Computed values

Task: estimate the r²SCAN-D4/SMD//B3LYP-D4 result for Ge-H scission in the SiGe cluster model GeH(SiH3)2-H by HF in the presence of H3O⁺ in water (direct reaction with 1 M pre-associated etchant without forming an adduct, 3 extra explicit solvent waters) (remark: this method missed its lab check; ωB97M-V's barriers for Ge and SiGe are far above those from measured etch rates).
Answer: free energy of activation ΔG_act (25 °C, max. rise from reactants or any prior minimum) 125.5 kJ mol⁻¹ and lg(k/s⁻¹) per bond from Eyring theory at 25 °C and c(preassociated etchant) = 1 mol/L -9.2

Q: What does PBE0-D3(BJ)/SMD//B3LYP-D4 give for Si(SiH3)(OH)2-H + H2O (aqueous Si–H cleavage, NH3-assisted, Si cluster model) (explicit solvation by 3 further H2O, 1 mol dm⁻³ etchant, associative mechanism as an alternative to the lowest route found) (remark: this method missed its lab check)?
A: The free energy of activation ΔG_act (25 °C, max. rise from reactants or any prior minimum) is 61.1 kJ mol⁻¹.

Q: What does ωB97M-V/SMD//B3LYP-D4 give for the aqueous-phase reaction Ga(OH)F(H2O)-NHGa(OH)2(H2O) + H2O2 breaking the Ga-N bond but not the O-O bond of H2O2 (cluster model of GaN) (3 extra explicit H2O, [etchant] = 1 M, incoming ligand coordinates to the metal first) (remark: this method missed its lab check; the metal has fewer neighbors than in many solids, so may react far more easily than its film; the metal may hold too few waters; ωB97M-V's barriers on metals are below measured ones; forms with a further bridge, which can be much lower, were left out)?
A: The free energy of activation ΔG_act (25 °C, max. rise from reactants or any prior minimum) is 67.3 kJ mol⁻¹ and the log10 of the per-bond transition state theory rate in s⁻¹ at 25 °C in 1 M etchant is 1.0.

Q: What does PBE0-D3(BJ)/SMD//B3LYP-D4 give for the aqueous cleavage of the Si-O bond of Si(NH2)(OH)2-OSiH3 (a cluster model of silicon oxynitride) by HF2⁻ with NH4⁺ (3 further explicit waters, etchant at 1 mol/L, its parts already together, associative path) (remark: this method missed its lab check; probably overstates the barrier, as another protonated group would leave first; a lower path may exist)?
A: The free energy of activation ΔG_act (25 °C, max. rise from reactants or any prior minimum) is 63.4 kJ mol⁻¹ and the lg(k/s⁻¹) per bond from Eyring theory at 25 °C and c(preassociated etchant) = 1 mol/L is 1.7.